optB86b-vdW run on ScCl3 in R-3 finished: density ρ = 2.47 g/cc [experiment: density 2.39 g/cm³ (D0_5 type)]
DFT-r2SCAN run on CoNiGa3 in P3m1 finished: density ρ = 8.06 g/cc, E_compound − E_competing phases = 15 meV per atom, E_coh per atom = 3.88 eV/atom, total DOS at the Fermi energy = 0.49 per eV per atom
DFT-r2SCAN run on MgPd3 in P63/mmc finished: density ρ = 9.35 g/cc, E_compound − E_competing phases = 22 meV per atom, E_coh per atom = 3.95 eV/atom, total DOS at the Fermi energy = 1.13 per eV per atom
DFT-r2SCAN run on Sc3AgN in Pm-3m finished: density ρ = 4.93 g/cc, E_compound − E_competing phases = 26 meV per atom, E_coh per atom = 4.95 eV/atom, total DOS at the Fermi energy = 0.70 per eV per atom
r2SCAN+rVV10 run on OsSi4P4 in P1 finished: density ρ = 4.69 g/cc, E_compound − E_competing phases = -83 meV per atom, E_coh per atom = 5.05 eV/atom
DFT-r2SCAN run on Ca4Y2Se7 in P-1 finished: density ρ = 4.14 g/cc, E_compound − E_competing phases = 12 meV per atom, E_coh per atom = 4.90 eV/atom
rev-vdW-DF2 run on germanium(II) selenide (GeSe) in Imm2 finished: density ρ = 5.46 g/cc [experiment: GeSe (orthorhombic, Pnma): density 5.52 g/cm³]
DFT-r2SCAN run on LaAl2Ge2 in P-3m1 finished: density ρ = 4.99 g/cc, E_coh per atom = 4.32 eV/atom, total DOS at the Fermi energy = 0.35 per eV per atom
r2SCAN+rVV10 run on Ag3TeI in R3 finished: density ρ = 7.32 g/cc, E_compound − E_competing phases = 24 meV per atom, E_coh per atom = 2.82 eV/atom
DFT-r2SCAN run on Er2ScNi2 in I4/mmm finished: density ρ = 8.33 g/cc, E_compound − E_competing phases = 56 meV per atom, total DOS at the Fermi energy = 0.84 per eV per atom
optB86b-vdW run on Y2AsI2 in R-3m finished: density ρ = 5.42 g/cc, E_compound − E_competing phases = -103 meV per atom, total DOS at the Fermi energy = 0.29 per eV per atom
DFT-r2SCAN run on Ta2Be in I4/mcm finished: density ρ = 13.92 g/cc, E_compound − E_competing phases = -18 meV per atom, E_coh per atom = 6.76 eV/atom, total DOS at the Fermi energy = 0.58 per eV per atom
DFT-r2SCAN run on LuAgPb in P-62m finished: density ρ = 11.49 g/cc, E_compound − E_competing phases = 20 meV per atom, E_coh per atom = 3.70 eV/atom, total DOS at the Fermi energy = 0.12 per eV per atom
DFT-r2SCAN run on Na9Li19Si7O28 in P1 finished: density ρ = 2.48 g/cc, E_compound − E_competing phases = 49 meV per atom, E_coh per atom = 4.85 eV/atom
DFT-r2SCAN run on LaDyRu2Si2 in P4/nmm finished: density ρ = 7.56 g/cc, E_compound − E_competing phases = -1 meV per atom, total DOS at the Fermi energy = 0.59 per eV per atom
DFT-PBE run on ScNi4Ga2 in P42/mnm finished: density ρ = 7.28 g/cc, E_compound − E_competing phases = 56 meV per atom, E_coh per atom = 4.48 eV/atom, total DOS at the Fermi energy = 0.66 per eV per atom